gaseous Sc(OH)(OiPr)2⁺, doublet, cation of: hydroxodiisopropoxoscandium
functional: ωB97X-D3(BJ)
shortest centre–ligand Sc–O bond distance: 1.805 Å
longest Sc(center)–O(ligand) distance: 2.145 Å
minimum O-Sc-O angle: 109 degrees
maximum O-Sc-O angle: 124 degrees

gas-phase DEA of Mn(OH)(Me-amd) releasing the Me-amd⁻ anion and neutral Mn(OH), Me-amd: N,N'-dimethylacetamidinato
functional: r2SCAN-D4//ωB97X-D3(BJ)
remark: not checked against measurements
thermochemical threshold at 0 K: 2.02 eV

zinc monoxide, Pd interstitial (Pd_i), lowest-energy structure on the migration pathway
functional: HSE06
remark: a rival form or path lies close; not checked against measurements
lowest eigenvalue of the elastic dipole tensor in charge state 0 (positive for lattice expansion): 14.2 eV
intermediate principal elastic dipole component, charge 0 (sign convention: positive = expansive): 17.7 eV
P_1 in the 0 charge state (elastic dipole principal values ordered P_1 ≥ P_2 ≥ P_3, positive for dilatation of the crystal): 20.3 eV

glassy La2Si2O7, one triplet O2 molecule, most stable site in a single supercell, center 2.35 Å from the nearest unperturbed host atom, shortest guest–host distance d(O–O) = 2.45 Å
functional: rev-vdW-DF2 on r2SCAN+rVV10 geometries
remark: not checked against measurements; a learned potential made the glass; the search can miss sites where the gas takes an electron or reacts
ΔE_sol (free gas → dissolved state, negative if exothermic): 0.47 eV

otherwise H-passivated Si(110) surface, reaction SnH3* + H* → SnH2* + H2(g) (elimination from an adsorbed fragment; the group's H leaves with the other site's H) at two bonded surface atoms (Si-SnH3 and Si-H), cell area 1.25 nm²
functional: HSE06-D3(BJ)//r2SCAN+rVV10 with a ωB97M-V cluster correction
remark: not checked against measurements; the path's product lies well above the lowest
energy of reaction including desorption of the gaseous product: 2.07 eV
reaction energy excluding product desorption: 1.95 eV
E_des of the gas-phase product: 0.12 eV

Mo:MgZnO2 (Pmc2₁) at [Mo] = 6.6×10²⁰ cm⁻³, i.e. 3.12% of the Mg sites, ordered alloy, periodic array of neutral dopants, at the undoped r2SCAN lattice, site symmetry 1, no spin-orbit coupling
functional: r²SCAN
remark: the same calculation in HSE06 missed its lab check; another form is close in energy, and other methods may prefer it
E_F − E_VBM: 3.375 eV
absorption-edge blueshift: 0.722 eV
electron optical mass: 0.460 m_e
unscreened plasma frequency: 1.41 eV

t-HfO2:Lu (P42/nmc) with 6.25% Lu on the cation sublattice and 1.56% charge-compensating V_O on the O sublattice, Hf30Lu2O63 SQS supercell, one configuration, matched to the polar phase's (111) plane at 0% biaxial strain, own lowest-energy orientation
functional: LDA
remark: not checked against measurements
pseudocubic short-axis length: 5.020 Å
b_pc (a_pc ≤ b_pc ≤ c_pc): 5.031 Å
largest of the three pseudocubic cell lengths: 5.091 Å

free-standing fluorite (Fm-3m) CeO2(111) slab with 6 cation layers, p(1×2), clean surfaces, 1 Hf on Ce sites per 102 Å², dopants in the central layers
functional: r2SCAN+rVV10
remark: not checked against measurements
average change in bond vectors upon doping, cation layer 1 counted inward from the surface, mean over both sides: 0.01 Å
average change in bond vectors upon doping, cation layer 2 counted inward from the surface, mean over both sides: 0.01 Å
average change in bond vectors upon doping, cation layer 3 counted inward from the surface, mean over both sides: 0.04 Å